Calculated properties

LiMgAlSe3 (Cm), (51-2) surface; r²SCAN; specific surface energy 0.53 J/m^2
hexagonal GaCu3Nb2 (20-23) surface (P63/mmc); r²SCAN; specific surface energy 2.18 J/m^2
tetragonal Cu2SBr (101) surface (I-42d); r2SCAN+rVV10; specific surface energy 0.50 J/m^2
Y4Pt3Ga (Pm), (20-1) surface; r²SCAN; specific surface energy 1.31 J/m^2